Q: What does r2SCAN shifted to the HSE06 gap + SOC give for Na5NpO6 (C2/m)?
A: The refractive index in the long-wavelength limit is 1.85, the high-frequency dielectric constant is 3.44, the optical constant n at 589 nm is 1.91, the birefringence in the long-wavelength limit is 0.007, the 589 nm birefringence is 0.004 and the ν_d is 16.

Q: What does r2SCAN+rVV10 shifted to the HSE06 gap give for C24H20O4PRe (I-4)?
A: The refractive index in the long-wavelength limit is 1.83, the high-frequency dielectric constant is 3.35, the optical constant n at 589 nm is 1.88, the birefringence in the long-wavelength limit is 0.062, the 589 nm birefringence is 0.070 and the ν_d is 23.